DFT results

Q: What does r2SCAN meta-GGA give for SrY2Se3 (space group P-3m1)?
A: The density is 5.38 g cm⁻³, the E_compound − E_competing phases is 11 meV atom⁻¹, the crystal binding energy relative to isolated atoms is 5.06 eV per atom and the N(E_F) is 0.34 per eV per atom.

Q: What does r2SCAN+rVV10 give for wurtz-stannite Li2CdGeO4?
A: The density is 4.75 g cm⁻³, the E_compound − E_competing phases is 4 meV atom⁻¹ and the crystal binding energy relative to isolated atoms is 4.45 eV per atom.

Task: estimate the r2SCAN meta-GGA result for tetragonal Hf2ReN2 (space group I4/mmm, No. 139).
Answer: density 15.27 g cm⁻³, crystal binding energy relative to isolated atoms 7.37 eV per atom and N(E_F) 0.505 per eV per atom

Task: estimate the r2SCAN meta-GGA result for orthorhombic CaIrZn3 (space group Cmcm, No. 63).
Answer: density 8.18 g cm⁻³, E_compound − E_competing phases 29 meV atom⁻¹, crystal binding energy relative to isolated atoms 3.09 eV per atom and N(E_F) 0.46 per eV per atom

Q: What does r2SCAN meta-GGA give for rhombohedral LiNb4S8 (space group R3m, No. 160)?
A: The density is 4.18 g cm⁻³, the E_compound − E_competing phases is 40 meV atom⁻¹, the crystal binding energy relative to isolated atoms is 5.20 eV per atom and the N(E_F) is 0.44 per eV per atom.

Q: What does r2SCAN meta-GGA give for orthorhombic CrCu48Sn15 (space group Fmm2, No. 42) (treated as non-magnetic)?
A: The density is 9.11 g cm⁻³, the crystal binding energy relative to isolated atoms is 3.67 eV per atom and the N(E_F) is 0.356 per eV per atom.

Task: estimate the r2SCAN meta-GGA result for orthorhombic Ba5Ag2Au2 (space group Cmce, No. 64).
Answer: density 6.42 g cm⁻³, E_compound − E_competing phases 32 meV atom⁻¹, crystal binding energy relative to isolated atoms 2.98 eV per atom and N(E_F) 0.76 per eV per atom

Task: estimate the r2SCAN meta-GGA result for hexagonal Ca2HgN (space group P6_3/mmc, No. 194).
Answer: density 5.53 g cm⁻³, E_compound − E_competing phases 24 meV atom⁻¹, crystal binding energy relative to isolated atoms 3.15 eV per atom and N(E_F) 0.38 per eV per atom

Task: estimate the r2SCAN meta-GGA result for orthorhombic Hf24Ta24N24Cl (space group Fmm2, No. 42) (treated as non-magnetic).
Answer: density 14.55 g cm⁻³, crystal binding energy relative to isolated atoms 7.46 eV per atom and N(E_F) 0.45 per eV per atom

Q: What does r2SCAN meta-GGA give for monoclinic CaLaCrVO6 (space group Pc, No. 7)?
A: The density is 5.57 g cm⁻³, the E_compound − E_competing phases is 16 meV atom⁻¹ and the crystal binding energy relative to isolated atoms is 6.21 eV per atom.

Q: What does r2SCAN meta-GGA give for rhombohedral Mn3Co4Ga (space group R-3m, No. 166)?
A: The density is 8.31 g cm⁻³, the E_compound − E_competing phases is 28 meV atom⁻¹, the crystal binding energy relative to isolated atoms is 4.11 eV per atom and the N(E_F) is 0.39 per eV per atom.

Task: estimate the r2SCAN meta-GGA result for monoclinic Ti16Si31P (space group C2, No. 5).
Answer: density 4.14 g cm⁻³, E_compound − E_competing phases 33 meV atom⁻¹, crystal binding energy relative to isolated atoms 5.18 eV per atom and N(E_F) 0.33 per eV per atom